{"formula": "MgZnSe2", "sg": "R3m", "xc": "HSE06@PBE", "theoretical smallest direct gap [eV]": 2.770}
{"formula": "gallium telluride", "case": "two-dimensional structure", "xc": "PBE+D3", "theoretical smallest direct gap [eV]": 1.422}
{"formula": "ordered In₀.₁₂₅Ga₀.₈₇₅N", "sg": "No. 35", "xc": "HSE06@PBE", "theoretical smallest direct gap [eV]": 2.045}
{"formula": "silicon carbide", "sg": "No. 156", "measured": "SiC (3C, F-43m): smallest direct gap = 5.8 eV (X5v-X1c critical point transition, assigned with band calculation, reflectivity)", "xc": "HSEsol", "theoretical smallest direct gap [eV]": 3.863}
{"formula": "cubic calcium titanate", "measured": "CaTiO3 (orthorhombic perovskite, Pnma): smallest direct gap = 3.5 eV (Gamma-Gamma, approximate)", "xc": "GLLB-SC", "theoretical smallest direct gap [eV]": 4.420}
{"formula": "ordered Si₀.₅Ge₀.₅", "sg": "No. 156", "xc": "DFT-HSE06", "theoretical smallest direct gap [eV]": 1.159}
{"formula": "2H-copper aluminum oxide", "sg": "No. 194", "case": "-4.5% axial strain in the [0001] direction", "xc": "optB88-vdW", "theoretical smallest direct gap [eV]": 2.789}
{"formula": "KLi2BN2", "sg": "I4/mmm", "xc": "DFT (LDA)", "theoretical smallest direct gap [eV]": 3.885}